{"formula": "hydroxylated m-HfO2(-111) with terminal and bridging OH coverages of 2.3 and 2.3 nm⁻²", "case": "surface Hf atom (bonded to 6 O, and to Cl of the adsorbate; 1.6 Å below the adsorbate-free surface's top heavy atom; one of 2 alike) beside the adsorbed product of the step O-H* + TiCl4 → O-TiCl3* + HCl, surface coverage 0.76 nm⁻²", "xc": "PBEsol ΔSCF on r2SCAN+rVV10 geometries", "remark": "its lab check passed, but had no case like this; the product may have lower forms; less sure for a transition metal in a compound", "core-level Hf 4f7/2 binding-energy shift (relative to the substrate's own line) [eV]": 0.21}